Computed values

| crystal | case | theory | remark | result |
|---|---|---|---|---|
| w-Al0.83Sc0.17N:Y with Y at 8.33% of cation sites | σ = 0, monodomain, single SQS configuration, Al36Sc8Y4N48 | PBEsol | not checked against measurements | elastic stiffness C11 293 GPa; elastic stiffness C12 146 GPa; elastic stiffness C13 125 GPa; elastic stiffness C33 226 GPa; elastic stiffness C44 92 GPa |
| wurtzite AlN with Be on 8.33% of the cation sites and Sn on 8.33% of the cation sites | stress-free, one quasi-random Al40Be4Sn4N48 cell, single domain | LDA | not checked against measurements | elastic stiffness C11 373 GPa; elastic stiffness C12 136 GPa; elastic stiffness C13 112 GPa; elastic stiffness C33 344 GPa; elastic stiffness C44 107 GPa |
| polar o-Hf0.5Zr0.5O2 co-doped with cation-site Ta (6.25%) and anion-site N (3.12%) | mechanically free, single Hf15Zr15Ta2O62N2 SQS, monodomain, long axis as 1, polarization as 3, sign of P taken from the fluorite reference | LDA | not checked against measurements | elastic stiffness C11 419 GPa; elastic stiffness C22 413 GPa; elastic stiffness C33 400 GPa; elastic stiffness C23 141 GPa; elastic stiffness C13 133 GPa; elastic stiffness C12 169 GPa |
| polar o-ZrO2 with 6.25% of the cations replaced by Er and 1.56% of the O sites left vacant as compensation | mechanically free, single Zr30Er2O63 SQS, monodomain, long axis as 1, polarization as 3, sign of P taken from the fluorite reference | r²SCAN+rVV10 | not checked against measurements | elastic stiffness C11 360 GPa; elastic stiffness C22 375 GPa; elastic stiffness C33 370 GPa; elastic stiffness C23 125 GPa; elastic stiffness C13 113 GPa; elastic stiffness C12 146 GPa |